DFT results

## potassium disilicate (K2Si2O5) [Cc, No. 9]
r2SCAN meta-GGA results
cohesion energy: 5.54 eV/atom

## zincblende beryllium sulfide, structure relaxed at the r²SCAN level
diffusion Monte Carlo results
cohesion energy: 4.40 eV/atom
lab value: cohesive energy 824 kJ/mol (heats of formation)

## palmierite-type strontium phosphate
r²SCAN+rVV10 results
cohesion energy: 5.97 eV/atom

## iridium diselenide (IrSe2) [Pnma, No. 62]
r²SCAN+rVV10 results
cohesion energy: 4.75 eV/atom

## Zr5Sn3 intermetallic [P63/mcm, No. 193]
r2SCAN meta-GGA results
cohesion energy: 5.39 eV/atom

## Sc5Sn3 [P63/mcm]
r2SCAN meta-GGA results
cohesion energy: 4.49 eV/atom

## orthorhombic osmium diboride
r2SCAN meta-GGA results
cohesion energy: 7.02 eV/atom

## cobalt disulfide (CoS2) [Pa-3, No. 205]
r²SCAN+rVV10 results
cohesion energy: 4.22 eV/atom

## BaSn2S5 [Pccn]
r2SCAN meta-GGA results
cohesion energy: 3.93 eV/atom

## K2Mn(SO4)2·2H2O [P-1]
r²SCAN+rVV10 results
cohesion energy: 4.28 eV/atom

## hcp cobalt
r2SCAN meta-GGA results
cohesion energy: 4.67 eV/atom
lab value: cohesive energy 4.4 eV per atom (298 K)

## LaTi2Al20 [Fd-3m]
r2SCAN meta-GGA results
cohesion energy: 3.95 eV/atom